At the GW (G0W0@r2SCAN) level, C4H10N12O8 [C2/c] shows a calculated band gap of 6.13 eV.
At the SevenNet-l3i5 (machine-learned potential) level, the lithium rhodium silicide LiRhSi2 [P4/nmm] shows a formation energy of -0.44 eV/atom.
At the PBEsol level, intermetallic YRu3AlSn [P-6m2] shows a density of 8.345 g/cm³, a mean distance to the nearest neighbour of 2.659 Å, a lattice constant a of 5.527 Å, a lattice constant c of 4.045 Å and a mean distance from the Sn site to its 6 nearest neighbours of 2.616 Å.
According to MACE-MPA-0 (machine-learned potential), TiWCSi [R3m] has a shear modulus (Hill average) of 76.49 GPa, a Young's modulus (Hill average) of 201.9 GPa, an elastic constant C11 of 330.6 GPa, an elastic constant C12 of 147.6 GPa, an elastic constant C13 of 119.4 GPa and an elastic constant C33 of 263.7 GPa.
According to AM05, intermetallic HfZrPt2Pd4 [P4/mmm] (biaxially strained by +0.8% in the (110) plane) (remark: doubtful: the average over energy may be far from the value at the Fermi level itself, and can even change the other way) has a density of states within about 0.2 eV of the Fermi level of 0.299 states/eV per atom.
At the r2SCAN+rVV10 level, rock-salt GaN [Fm-3m] (-0.75% biaxial strain in the (110) plane) shows an energy relative to the unstrained cell of 1.932 meV/atom and a mean in-plane stress, positive in tension of -4.480 GPa.
According to PBEsol+DMFT, intermetallic MnIr4Al5 [P4/mmm] has a largest lasting moment of a d shell in the paramagnet of 1.590 μB, a largest instantaneous moment of a d shell of 2.361 μB and a mass enhancement of the quasiparticles of 2.598.
According to SCAN, the tungsten ruthenium iridium oxide WRuIr2O8 [Cmm2] (+1% [100] uniaxial strain) has a density of states within about 0.4 eV of the Fermi level of 0.440 states/eV per atom.